Computed values

## NbSeBr₂ (space group C2)
HSE06+D3 results
volumetric mass density: 4.917 g/cm³
mean nearest-neighbour distance: 2.440 angstrom
a: 12.77 angstrom
b: 5.236 angstrom
unit cell dimension c: 7.001 angstrom
lattice parameter β (conventional cell): 106.8 degrees

## TiMo₂Si₃C₆ (space group P3m1)
PET-OMat-S (machine-learned potential) results
remark: without LO-TO splitting
ω_max(Γ): 805 cm^-1

## B-tantalum pentoxide, +0.75% uniaxial strain along [100]
MACE-MPA-0 (machine-learned potential) results
strain energy: 0.496 meV per atom
σ (uniaxial, tension positive): 1.699 GPa

## HfCuSiP (space group P4/nmm)
GAM results
remark: without LO-TO splitting
ω_max(Γ): 427 cm^-1